DFT results

RPBE on r2SCAN geometries gives Zn solute in hafnium diboride (P6/mmm, no. 191) (Δμi ≤ 0 and vacancy E_f ≥ 0 as the only bounds on the rich limits, no limits from other compounds) (remark: not checked against measurements; may not be converged with the cell's size; this route is in doubt) an activation energy for interstitial diffusion at equilibrium under Hf-rich conditions, referenced to the most stable site of 10.07 eV and an activation energy for interstitial diffusion at equilibrium under B-rich conditions, referenced to the most stable site of 10.32 eV.

RPBE on r2SCAN geometries predicts that Pt solute in tantalum(III) nitride (P-62m, no. 189) (Δμi ≤ 0 and vacancy E_f ≥ 0 as the only bounds on the rich limits, no limits from other compounds) (remark: not checked against measurements; may not be converged with the cell's size; this route is in doubt) has an activation energy for interstitial diffusion at equilibrium under Ta-rich conditions, referenced to the most stable site of 6.44 eV and an activation energy for interstitial diffusion at equilibrium under N-rich conditions, referenced to the most stable site of 8.40 eV.

PBEsol on r2SCAN geometries predicts that Li solute in niobium subnitride (P-31m, no. 162) (Δμi ≤ 0 and vacancy E_f ≥ 0 as the only bounds on the rich limits, no limits from other compounds) (remark: not checked against measurements) has an activation energy for interstitial diffusion at equilibrium under Nb-rich conditions, referenced to the most stable site of 3.69 eV and an activation energy for interstitial diffusion at equilibrium under N-rich conditions, referenced to the most stable site of 5.30 eV.